compound, space group, system, theory, result
ordered Si0.5Ge0.5, P21/m, +2.4% biaxial strain in the (001) plane, Tersoff (force field), E(ε) − E(0) 13.80 meV atom⁻¹; avg. in-plane stress (+ = tension) 4.176 GPa
O6Pb2ScTa, Amm2, +1.5% biaxial strain in the (100) plane, SevenNet-0+D3(BJ) (machine-learned potential), E(ε) − E(0) 3.354 meV atom⁻¹; avg. in-plane stress (+ = tension) 2.448 GPa
Ba2O9SrTi3, Cmmm, +0.5% biaxial strain in the (001) plane, DFT-PBEsol, E(ε) − E(0) 0.616 meV atom⁻¹; avg. in-plane stress (+ = tension) 1.772 GPa
ordered Cd0.5Zn0.5S, P3m1, -1% biaxial strain in the (0001) plane, WC, E(ε) − E(0) 1.760 meV atom⁻¹; avg. in-plane stress (+ = tension) -1.165 GPa
cubic BaF2, Fm-3m, -2% biaxial strain in the (110) plane, DFT-PBE, E(ε) − E(0) 5.449 meV atom⁻¹; avg. in-plane stress (+ = tension) -1.915 GPa
ordered AlP0.25As0.75, Pmm2, "+3% biaxial strain in the (001) plane, other dimensions held", CHGNet 0.3.0 (machine-learned potential), E(ε) − E(0) 14.88 meV atom⁻¹; avg. in-plane stress (+ = tension) 3.335 GPa
ordered Ni3Ga0.5Al0.5, P4/mmm, -1% biaxial strain in the (001) plane, PET-OMat-S (machine-learned potential), E(ε) − E(0) 1.484 meV atom⁻¹; avg. in-plane stress (+ = tension) -2.162 GPa
HfS2Se2Sn, Pm, "+2% uniaxial strain along [001], other dimensions held", PBE+D3(BJ), E(ε) − E(0) 2.836 meV atom⁻¹; tension-positive uniaxial stress 1.921 GPa